Simulation summary

(11-20) As4FeNi surface in R-3m, rhombohedral, 4.1 Å thick by rSCAN (remark: doubtful: it includes the strain energy of another functional's geometry) -> surface energy σ 0.50 J m-2
B2InN7Sc4 in Cm, monoclinic by PET-OMAD-S (machine-learned potential) -> modulus of rigidity (Hill average) 68.93 GPa, VRH Young's modulus 176.6 GPa, ω_max(Γ) of the simulation cell 1344 cm^-1
FeNi6Pt in P4/mmm, tetragonal, neutral iron monovacancy, 32-atom supercell, elemental reference states by GGA-PBEsol -> E_f 2.06 eV
CoNiAl2 in P21, (100) surface, 13.7 Å film by r²SCAN -> workfunction 4.60 eV